Calculated properties

DFT-r2SCAN run on VPtGa [Cmmm] finished: 3d-projected electron count per V site in the occupied bands = 3.9, DOS-weighted average of E − E_F over occupied V 3d states = -1.64 eV, 5d-projected electron count per Pt site in the occupied bands = 8.9, DOS-weighted average of E − E_F over occupied Pt 5d states = -3.89 eV, 4s-projected electron count per Ga site in the occupied bands = 1.1, DOS-weighted average of E − E_F over occupied Ga 4s states = -7.54 eV
DFT-r2SCAN run on ZnTi2O [Cmcm, orthorhombic] finished: Fermi-level DOS projected onto Ti 3d orbitals (per eV per Ti atom) = 0.86, Fermi-level DOS projected onto Zn 3d orbitals (per eV per Zn atom) = 0.021, Fermi-level DOS projected onto O 2p orbitals (per eV per O atom) = 0.063
DFT-r2SCAN run on La5Ru3In2 [I213] finished: density of states at the Fermi level = 0.77 per eV per atom
DFT-r2SCAN run on Al5Zn3Ba2 [P-4m2, tetragonal] finished: elastic tensor component C11 = 95.5 GPa, elastic tensor component C12 = 23.2 GPa, elastic tensor component C13 = 39.3 GPa, elastic tensor component C33 = 81.3 GPa, elastic tensor component C44 = 41.7 GPa, elastic tensor component C66 = 28.7 GPa
DFT-r2SCAN run on Cu4YAs2 [P42/mnm, tetragonal] finished: intensity reflection coefficient at 450 nm = 52 %, intensity reflection coefficient at 550 nm = 51 %, intensity reflection coefficient at 633 nm = 46 %, intensity reflection coefficient at 650 nm = 45 %
DFT-r2SCAN run on CuPd6Hf [P4/mmm, tetragonal] finished: 5d-projected electron count per Hf site in the occupied bands = 2.7, DOS-weighted average of E − E_F over occupied Hf 5d states = -3.15 eV, 4d-projected electron count per Pd site in the occupied bands = 9.3, DOS-weighted average of E − E_F over occupied Pd 4d states = -2.78 eV, 3d-projected electron count per Cu site in the occupied bands = 9.8, DOS-weighted average of E − E_F over occupied Cu 3d states = -2.02 eV
r2SCAN + spin-orbit coupling run on HfNa2Te3O12 [R-3m, rhombohedral] finished: VB spin splitting = 0.00 meV, k-linear spin-splitting coefficient of the valence band = 0.00 eV Å, energy separation of the spin-split conduction bands = 0.00 meV, conduction-band spin-splitting coefficient α = 0.00 eV Å
DFT-r2SCAN run on RhRuMnV [F-43m, cubic] finished: minimum Mn–Rh interatomic distance = 2.61 angstrom, minimum V–Ru interatomic distance = 2.61 angstrom
DFT-r2SCAN run on SnMgSc4C2 [P-6m2, hexagonal] finished: magnetic moment per atom = 0.0 μ_B/atom
r2SCAN+U run on Ba2CuWO6 [C2] finished: formation energy from the elements = -2.5 eV per atom
DFT-r2SCAN run on Pd3NiY2Ge4 [P-4m2, tetragonal] finished: 4s-projected electron count per Ge site in the occupied bands = 1.4, DOS-weighted average of E − E_F over occupied Ge 4s states = -9.09 eV, 4p-projected electron count per Ge site in the occupied bands = 2.9, DOS-weighted average of E − E_F over occupied Ge 4p states = -3.51 eV
DFT-r2SCAN run on Zn4ZrBa [P6/mmm, hexagonal] finished: λ_dip (reflectance) = 700 nm, dip reflectivity R_dip = 49 %